First-principles data

Task: estimate the DFT (PBEsol) result for a substitutional magnesium impurity at the indium site (4-fold site) in In₂CuAu₃Sn₃ in P3m1, #156 (site fraction 1/8) (remark: doubtful).
Answer: substitution energy E_sub -0.7 eV

Task: estimate the DFT (PBEsol) result for Cd substituting for In in Sc4InAlN6 in P3m1 (1 in 4).
Answer: substitution energy E_sub 1.6 eV

Task: estimate the DFT (PBEsol) result for Pb substituting for In (site 2 of 2) in YSc3In2N6 in Pm (1 in 4).
Answer: substitution energy E_sub 2.6 eV

Q: What does r2SCAN+SOC give for Ag substituting for Mg in Mg2Rh5ZnB2 in P4/mbm (1 in 8)?
A: The substitution energy E_sub is 1.9 eV.